* amorphous InGaZnO4 of low density (5.24 g/cm³), In atom (with a share of the trapped electrons; neighbours O at 2.09, 2.17, 2.23 and 2.46 Å; nearest metal In at 2.96 Å; 2.99 Å from the defect) at interstitial H (charge -1; as a hydroxyl; nearest metals Ga at 2.5 Å, In at 2.6 Å, Zn at 2.8 Å, In at 3.0 Å and In at 3.1 Å): HSE06 on r2SCAN geometries (remark: such values missed their lab check, which had only other elements; a learned potential made the glass; metals trap two of the electrons, and in HSE06 such forms are almost never as stable as charge +1) ¹¹⁵In quadrupole coupling C_Q (eQV_zz/h) -167 MHz, electric-field-gradient (EFG) asymmetry η 0.63